Computed values

| Formula | Symmetry | Functional | Result |
|---|---|---|---|
| Nb3 Rh2 V3 | R32, rhombohedral | DFT-r2SCAN | field gradient Vzz (Nb) 10.3 ×10²¹ V/m²; field gradient's asymmetry (Nb) 0.02; quadrupole coupling size (Nb) 79.5 MHz; highest NQR line (Nb) 13.2 MHz; field gradient Vzz (V) 0.87 ×10²¹ V/m²; field gradient's asymmetry (V) 0.01 |
| Co1 Fe6 Pd1 | R-3m, rhombohedral | DFT-r2SCAN | field gradient Vzz (Co) 0.50 ×10²¹ V/m²; field gradient's asymmetry (Co) 0.00; quadrupole coupling size (Co) 5.04 MHz; highest NQR line (Co) 1.08 MHz; field gradient Vzz (Pd) -0.91 ×10²¹ V/m²; field gradient's asymmetry (Pd) 0.00 |
| Cr1 F4 In2 | I4/mmm, tetragonal | r²SCAN+U | field gradient Vzz (In) -0.43 ×10²¹ V/m²; field gradient's asymmetry (In) 0.00; quadrupole coupling size (In) 8.09 MHz; highest NQR line (In) 1.35 MHz; field gradient Vzz (Cr) 5.78 ×10²¹ V/m²; field gradient's asymmetry (Cr) 0.00 |
| F15 Y1 Zr3 | C2/c, monoclinic | DFT-r2SCAN | field gradient Vzz (Y) -2.89 ×10²¹ V/m²; field gradient's asymmetry (Y) 0.41 |
| As1 B1 O5 Pb1 | P3_1, trigonal | DFT-r2SCAN | field gradient Vzz (Pb) -12.1 ×10²¹ V/m²; field gradient's asymmetry (Pb) 0.26; field gradient Vzz (B) -0.76 ×10²¹ V/m²; field gradient's asymmetry (B) 0.84; quadrupole coupling size (B) 0.744 MHz; highest NQR line (B) 0.414 MHz |
| Gd1 Mg3 Tl2 Y2 Zn1 | Amm2, orthorhombic | DFT-r2SCAN | field gradient Vzz (Gd) 9.20 ×10²¹ V/m²; field gradient's asymmetry (Gd) 0.86; quadrupole coupling size (Gd) 283 MHz; highest NQR line (Gd) 158 MHz; field gradient Vzz (Y) 4.61 ×10²¹ V/m²; field gradient's asymmetry (Y) 0.97 |
| Nb5W2Mo5 | C2/m | DFT-r2SCAN | field gradient Vzz (W) 3.01 ×10²¹ V/m²; field gradient's asymmetry (W) 0.03 |
| Ga2 Ni3 Sr1 | P6/mmm, hexagonal | DFT-r2SCAN | field gradient Vzz (Sr) 5.40 ×10²¹ V/m²; field gradient's asymmetry (Sr) 0.00; quadrupole coupling size (Sr) 39.9 MHz; highest NQR line (Sr) 6.64 MHz; field gradient Vzz (Ni) 0.17 ×10²¹ V/m²; field gradient's asymmetry (Ni) 0.11 |
| Mg1 O6 Si2 V1 | C2/c, monoclinic | r²SCAN+U | field gradient Vzz (Mg) -2.50 ×10²¹ V/m²; field gradient's asymmetry (Mg) 0.08; quadrupole coupling size (Mg) 12.0 MHz; highest NQR line (Mg) 3.61 MHz; field gradient Vzz (V) 0.73 ×10²¹ V/m²; field gradient's asymmetry (V) 0.07 |
| C2 Hf3 N2 Nb1 | R-3m, rhombohedral | DFT-r2SCAN | field gradient Vzz (N) -0.32 ×10²¹ V/m²; field gradient's asymmetry (N) 0.00; quadrupole coupling size (N) 0.159 MHz; highest NQR line (N) 0.119 MHz |
| C1 Ti3 Zn1 | Cmcm, orthorhombic | DFT-r2SCAN | field gradient Vzz (Zn) 6.42 ×10²¹ V/m²; field gradient's asymmetry (Zn) 0.66; quadrupole coupling size (Zn) 18.9 MHz; highest NQR line (Zn) 5.30 MHz; field gradient Vzz (C) 0.31 ×10²¹ V/m²; field gradient's asymmetry (C) 0.61 |
| Ag2 Ge1 La2 Si1 | P-6m2, hexagonal | DFT-r2SCAN | field gradient Vzz (La) -0.84 ×10²¹ V/m²; field gradient's asymmetry (La) 0.00; quadrupole coupling size (La) 4.18 MHz; highest NQR line (La) 0.896 MHz; field gradient Vzz (Ge) -3.75 ×10²¹ V/m²; field gradient's asymmetry (Ge) 0.00 |
| CaRhB | P4/nmm | r²SCAN+rVV10 | field gradient Vzz (B) 0.76 ×10²¹ V/m²; field gradient's asymmetry (B) 0.00; quadrupole coupling size (B) 0.747 MHz; highest NQR line (B) 0.373 MHz |
| Cu1 Fe1 P1 | P4/nmm, tetragonal | DFT-r2SCAN | field gradient Vzz (Fe) -0.66 ×10²¹ V/m²; field gradient's asymmetry (Fe) 0.43; field gradient Vzz (Cu) -3.75 ×10²¹ V/m²; field gradient's asymmetry (Cu) 0.04; quadrupole coupling size (Cu) 20.0 MHz; highest NQR line (Cu) 9.98 MHz |
| Ba3LaInSe6 | R-3c | r²SCAN+rVV10 | field gradient Vzz (Ba) 3.88 ×10²¹ V/m²; field gradient's asymmetry (Ba) 0.63; quadrupole coupling size (Ba) 22.1 MHz; highest NQR line (Ba) 11.8 MHz; field gradient Vzz (La) -11.3 ×10²¹ V/m²; field gradient's asymmetry (La) 0.00 |
| Li2MnGeSe4 | Pmn21 | DFT-r2SCAN | field gradient Vzz (Li) -0.041 ×10²¹ V/m²; field gradient's asymmetry (Li) 0.61; quadrupole coupling size (Li) 0.040 MHz; highest NQR line (Li) 0.021 MHz; field gradient Vzz (Mn) 1.17 ×10²¹ V/m²; field gradient's asymmetry (Mn) 0.15 |
| B2 Cr1 W2 | P4/mbm, tetragonal | DFT-r2SCAN | field gradient Vzz (W) -2.13 ×10²¹ V/m²; field gradient's asymmetry (W) 0.74; field gradient Vzz (Cr) 1.80 ×10²¹ V/m²; field gradient's asymmetry (Cr) 0.00; quadrupole coupling size (Cr) 6.53 MHz; highest NQR line (Cr) 3.27 MHz |
| CaLa2Te4 | I-42d | r²SCAN+rVV10 | field gradient Vzz (Ca) 1.65 ×10²¹ V/m²; field gradient's asymmetry (Ca) 0.00; quadrupole coupling size (Ca) 1.62 MHz; highest NQR line (Ca) 0.348 MHz; field gradient Vzz (La) 5.36 ×10²¹ V/m²; field gradient's asymmetry (La) 0.14 |
| Au3 Ga1 La2 | Pmm2, orthorhombic | DFT-r2SCAN | field gradient Vzz (Ga) 10.5 ×10²¹ V/m²; field gradient's asymmetry (Ga) 0.15; quadrupole coupling size (Ga) 43.5 MHz; highest NQR line (Ga) 21.8 MHz |
| KNiVO4·H2O | Pmn2_1, orthorhombic | r²SCAN+U | field gradient Vzz (K) -1.48 ×10²¹ V/m²; field gradient's asymmetry (K) 0.36; quadrupole coupling size (K) 2.16 MHz; highest NQR line (K) 1.10 MHz; field gradient Vzz (Ni) -1.39 ×10²¹ V/m²; field gradient's asymmetry (Ni) 0.36 |
| C2 Mn1 O6 Rb1 | P-1, triclinic | r²SCAN+U | field gradient Vzz (Rb) -8.28 ×10²¹ V/m²; field gradient's asymmetry (Rb) 0.19; quadrupole coupling size (Rb) 26.7 MHz; highest NQR line (Rb) 13.4 MHz; field gradient Vzz (Mn) -3.37 ×10²¹ V/m²; field gradient's asymmetry (Mn) 0.15 |
| Mg5AgGa2 | Pbam | DFT-r2SCAN | field gradient Vzz (Ag) -2.47 ×10²¹ V/m²; field gradient's asymmetry (Ag) 0.67; field gradient Vzz (Ga) 3.47 ×10²¹ V/m²; field gradient's asymmetry (Ga) 0.52; quadrupole coupling size (Ga) 14.4 MHz; highest NQR line (Ga) 7.49 MHz |
| Al1 C1 Cr1 Ta1 | P6_3mc, hexagonal | DFT-r2SCAN | field gradient Vzz (Ta) 13.9 ×10²¹ V/m²; field gradient's asymmetry (Ta) 0.15; quadrupole coupling size (Ta) 1065 MHz; highest NQR line (Ta) 228 MHz; field gradient Vzz (Cr) 1.71 ×10²¹ V/m²; field gradient's asymmetry (Cr) 0.15 |
| Sb1 Se5 Sn1 Sr2 | Cmc2_1, orthorhombic | r²SCAN+rVV10 | field gradient Vzz (Sn) -8.90 ×10²¹ V/m²; field gradient's asymmetry (Sn) 0.71; field gradient Vzz (Sb) 14.0 ×10²¹ V/m²; field gradient's asymmetry (Sb) 0.49; quadrupole coupling size (Sb) 184 MHz; highest NQR line (Sb) 52.9 MHz |
| Cr4 Rh1 Ta5 | P4/mmm, tetragonal | DFT-r2SCAN | field gradient Vzz (Rh) -7.94 ×10²¹ V/m²; field gradient's asymmetry (Rh) 0.00 |
| Co1 Fe1 Si2 Sr1 | I-4m2, tetragonal | DFT-r2SCAN | field gradient Vzz (Sr) -5.05 ×10²¹ V/m²; field gradient's asymmetry (Sr) 0.00; quadrupole coupling size (Sr) 37.2 MHz; highest NQR line (Sr) 6.21 MHz; field gradient Vzz (Fe) 1.92 ×10²¹ V/m²; field gradient's asymmetry (Fe) 0.00 |
| Ge2 In3 Mg3 Ni1 | P-62m, hexagonal | DFT-r2SCAN | field gradient Vzz (Mg) -0.60 ×10²¹ V/m²; field gradient's asymmetry (Mg) 0.24; quadrupole coupling size (Mg) 2.90 MHz; highest NQR line (Mg) 0.861 MHz; field gradient Vzz (Ni) 2.72 ×10²¹ V/m²; field gradient's asymmetry (Ni) 0.00 |
| B4 Pt5 Sr2 | C2/m, monoclinic | DFT-r2SCAN | field gradient Vzz (Sr) -2.98 ×10²¹ V/m²; field gradient's asymmetry (Sr) 0.59; quadrupole coupling size (Sr) 22.0 MHz; highest NQR line (Sr) 3.56 MHz |
| BaAg2 | P6/mmm | DFT-r2SCAN | field gradient Vzz (Ba) -0.32 ×10²¹ V/m²; field gradient's asymmetry (Ba) 0.00; quadrupole coupling size (Ba) 1.81 MHz; highest NQR line (Ba) 0.907 MHz; field gradient Vzz (Ag) 8.61 ×10²¹ V/m²; field gradient's asymmetry (Ag) 0.00 |
| Fe1 H1 O14 P4 Ra2 | P1, triclinic | r²SCAN+U | field gradient Vzz (Fe) 1.47 ×10²¹ V/m²; field gradient's asymmetry (Fe) 0.34; field gradient Vzz (H) 1.84 ×10²¹ V/m²; field gradient's asymmetry (H) 0.18; quadrupole coupling size (H) 0.127 MHz; highest NQR line (H) 0.101 MHz |
| Cu4 Ge1 In1 | F-43m, cubic | DFT-r2SCAN | field gradient Vzz (Cu) -6.65 ×10²¹ V/m²; field gradient's asymmetry (Cu) 0.00; quadrupole coupling size (Cu) 35.4 MHz; highest NQR line (Cu) 17.7 MHz; field gradient Vzz (In) 0.00 ×10²¹ V/m²; field gradient Vzz (Ge) 0.00 ×10²¹ V/m² |
| Nb1 Ti1 V1 | P4/nmm, tetragonal | DFT-r2SCAN | field gradient Vzz (Ti) -1.66 ×10²¹ V/m²; field gradient's asymmetry (Ti) 0.00; quadrupole coupling size (Ti) 9.90 MHz; highest NQR line (Ti) 2.12 MHz; field gradient Vzz (Nb) -0.23 ×10²¹ V/m²; field gradient's asymmetry (Nb) 0.00 |